- dissociative electron ionisation of an isolated FeCl₂(CO)₄ molecule into FeCl(CO)₄⁺, atomic chlorine and 2 outgoing electrons: PBE0-D3(BJ)//ωB97X-D3(BJ) (remark: not checked against measurements; a ground state's spin is unsure) 0 K thermochemical limit for the reaction 10.63 eV
- gas-phase ion-pair formation e⁻ + SbH2(vinyl) → SbH2⁻ + C2H3⁺ + e⁻: r2SCAN-D4//ωB97X-D3(BJ) (remark: not checked against measurements) 0 K thermochemical limit for the reaction 9.98 eV